Task: estimate the r2SCAN meta-GGA result for an O–C defect pair (O(i)–C(i)) in diamond cubic Si (charge 0, Cs symmetry, atom: the defect's C, with 3 Si as neighbours).
Answer: on-site force constant (stiffest axis, with all other atoms held) 48.8 eV/Å², on-site force constant (middle axis, with all other atoms held) 25.3 eV/Å² and on-site force constant (softest axis, with all other atoms held) 2.49 eV/Å²

Task: estimate the HSE06 on r²SCAN geometries result for an In atom (bonded to 5 O; 3.08 Å from the defect) at interstitial H (charge -1; as a hydroxyl; nearest metals Zn at 2.5 Å, In at 2.7 Å, Ga at 2.7 Å, Ga at 2.9 Å and Ga at 3.0 Å) in a-InGaZnO (In:Ga:Zn = 2:1:2) (remark: such values missed their lab check, which had only other elements; a learned potential made the glass; it may ionize in a larger cell; metals trap two of the electrons, and in HSE06 such forms are almost never as stable as charge +1; includes a lasting rearrangement of the glass).
Answer: quadrupole coupling C_Q of ¹¹⁵In 240 MHz

Task: estimate the RPBE on r²SCAN geometries result for Mg on W's site in WC in P-6m2 (rich limits set by the pure elements or spontaneous vacancies, ignoring other compounds) (remark: not checked against measurements; may not be converged with the cell's size).
Answer: solution energy (W-rich, Mg from bulk Mg) 3.94 eV and solution energy (C-rich, Mg from bulk Mg) 3.54 eV

Task: estimate the r²SCAN on r²SCAN+rVV10 geometries result for one CO2 molecule in amorphous SiOCN network in which 11% of the atoms are hydrogen (simulation cell Si40O40N18C10H14) (min.-energy site, 1 cell, d(center–nearest atom) = 2.89 Å in pristine glass, min. contact d(O···H) = 2.57 Å) (remark: not checked against measurements; the glass is a bond-switching model; for the intact gas, which may also react with the glass).
Answer: solution energy (from the free gas, negative if bound) -0.23 eV

Task: estimate the r²SCAN+rVV10//rev-vdW-DF2 result for the reaction SiCl2F2* → SiClF2* + Cl* on Si-terminated MnP-type RhSi(011) (axes b < a < c) (remark: not checked against measurements).
Answer: reaction energy (each species adsorbed separately) -1.40 eV

Task: estimate the transition-state theory with Eckart tunneling on ωB97M-V//ωB97X-D3(BJ) result for the gas-phase addition reaction of RuOF4 with NH3 giving Ru(NH2)(OH)F4 (remark: not checked against measurements; spin-contaminated; needs a change of spin, so may be far slower; may be far slower at low pressure).
Answer: log10 of the rate constant in cm³ molecule⁻¹ s⁻¹ (100 °C, triplet path, high-pressure limit) -25.3, log10 of the rate constant in cm³ molecule⁻¹ s⁻¹ (200 °C, triplet path, high-pressure limit) -22.9, log10 of the rate constant in cm³ molecule⁻¹ s⁻¹ (300 °C, triplet path, high-pressure limit) -21.1 and log10 of the rate constant in cm³ molecule⁻¹ s⁻¹ (400 °C, triplet path, high-pressure limit) -19.7

Q: What does ωB97M-V/SMD//B3LYP-D4 give for acidic Si–N hydrolysis (cluster: Si(OH)3-NHCH3, model for: SiCN, etchant: aq. H3O⁺) (microsolvated by 3 extra waters, 1 mol/L etchant, associative route) (remark: this method missed its lab check; ωB97M-V's Si-N barriers are far below those from measured etch rates)?
A: The gas-phase electronic part of the Gibbs energy barrier at 25 °C is 65.8 kJ/mol, the continuum solvation part of the Gibbs energy barrier at 25 °C is -13.6 kJ/mol, the zero-point part of the Gibbs energy barrier at 25 °C is -13.0 kJ/mol, the thermal enthalpy part of the Gibbs energy barrier at 25 °C is 0.7 kJ/mol and the entropic (-TΔS) part of the Gibbs energy barrier at 25 °C is -5.1 kJ/mol.

Q: What does LAK + Landauer transport give for S substituting for Ru at the Σ3 (111)[1-10] symmetric tilt grain boundary in CsCl-type RuAl (1.62 solute atoms per nm²) (remark: the same calculation in r2SCAN missed its lab check on pure metals' clean boundaries; may not be converged)?
A: The specific resistance added to the clean boundary's is 0.36 fΩ m², the specific resistance is 1.88 fΩ m², the mean electron reflection probability is 72.3 % and the Landauer conductance per area is 0.3837 ×10¹⁵ S/m².